Calculated properties

crystal  space group  system  method  remark  IP [eV]
Ga3Te2Se  C2/m, monoclinic  two-dimensional structure, 1L nanosheet  PBE+D3(BJ)  -  5.15
ordered Mg0.5Zn0.5S0.5Se0.5(11-20) slab  P3m1, trigonal  film thickness 4.0 Å  PBEsol  -  6.29
BiSbTeSe2  -  sheet  PBE+D3(BJ)  doubtful  5.21
GaNO4(1 0 0) slab  I-4, tetragonal  film thickness 6.8 Å  LDA  -  7.43